First-principles data

[r2SCAN meta-GGA] Pb6AmF15 (space group No. 160): nearest-neighbour bond length d(Am–F) = 2.39 Å, nearest-neighbour bond length d(Pb–F) = 2.39 Å, first-neighbor distance r(F–F) = 2.41 Å